Computed values

formula  space group  system  method  remark  result
MgAgIn  F4̄3m, #216  -  r2SCAN meta-GGA  -  average volume per atom 22.8 Å³ per atom
Cs₂La₂Ti₃O₁₀(100)  P2₁/c, #14  -  r2SCAN meta-GGA  -  E_surf 0.06 J/m²
Cu2ZnGeTe2S2  P1  -  r²SCAN+rVV10  -  total magnetic moment per atom 0.00 μ_B/atom
Cs16Ag7Bi8InBr48  R-3  -  HSEsol  -  calculated band gap including spin-orbit coupling 1.12 eV; density 4.97 g/cm³; E_hull (compound itself excluded from the hull) 11 meV atom⁻¹
RbTaNb₂O₈(010)  Cmcm, #63  -  band alignment in G0W0 (on r²SCAN's bands)  -  G₀W₀ ionization energy (IE) of the lowest-energy facet 6.36 eV; G0W0 electron affinity 1.66 eV
Ba₃PtZrSe₂S₄  Cc, #9  Ba-site K (K_{Ba})  r²SCAN, against HSE06's band edges  -  defect donor level below the conduction band edge 1.71 eV; trap depth of the deepest defect level, relative to the nearest band edge 0.51 eV; acceptor ionisation energy (E_A − E_V) 0.51 eV; classical carrier capture barrier ΔE_b 1.91 eV; peak position of the acceptor luminescence band 1.59 eV
Ca4EuO(BO3)3  Cm  -  r2SCAN meta-GGA  the magnetic order is undecided  total magnetic moment per atom 0.33 μ_B/atom
La₃ScSe(001)  P4/nmm, #129  -  r²SCAN+rVV10  -  E_surf 0.66 J/m²
BaSrSc2Zn6  R3m  -  r²SCAN+rVV10  -  average volume per atom 24.0 Å³ per atom
Al24ZrGe4TcO48  P2  -  r2SCAN meta-GGA  -  incompressibility 187 GPa
Hf₁₆Ti₇IrO₄₇F  Amm2, #38  -  r²SCANh  -  calculated band gap including spin-orbit coupling 1.98 eV; density 8.11 g/cm³; E_hull (compound itself excluded from the hull) 64 meV atom⁻¹
L21 Co₂TaGa  -  -  r2SCAN meta-GGA  -  density 11.85 g/cm³; E_hull (compound itself excluded from the hull) -111 meV atom⁻¹; cohesive energy 5.43 eV atom⁻¹; density of states at the Fermi level 0.18 per eV per atom